Computed values

Hf2Ti5In5 in C2/m, monoclinic by DFT (r2SCAN) -> magnetic moment 0.00 μ_B/atom
MnCuAu14 in Amm2, orthorhombic by DFT (r2SCAN) -> magnetic moment 0.00 μ_B/atom
La3VO5(OH)3 in P21/m, monoclinic by r²SCAN+U -> magnetic moment 0.07 μ_B/atom
La4InBiN in Cmcm, orthorhombic by r²SCAN+rVV10 -> magnetic moment 0.06 μ_B/atom
TiNb14V in P4/mmm, tetragonal by DFT (r2SCAN) -> magnetic moment 0.00 μ_B/atom
TiMnGa5 in P4/mmm, tetragonal by DFT (r2SCAN) -> magnetic moment 0.00 μ_B/atom
Mo3Cr5 in Cmmm by DFT (r2SCAN) -> magnetic moment 0.05 μ_B/atom
PbInTiBr6 in P1, triclinic by r²SCAN+U+rVV10 -> magnetic moment 0.11 μ_B/atom